Calculated properties

## SrMg$_2$N$_2$ [#164]
r²SCAN results
net magnetic moment μ: 0.00 Bohr magnetons per atom

## Ni$_{10}$Pd$_6$B [#229]
r²SCAN results
net magnetic moment μ: 0.46 Bohr magnetons per atom